DFT results

Ba2O6SnTa (Fm-3m) was studied in MACE-MPA-0 (machine-learned potential) (remark: doubtful: the cell and its end members may not have kept one structure), where its E_mix (ref. BaSnO3 and BaTaO3, both Pm-3m) equals -31.63 meV/atom.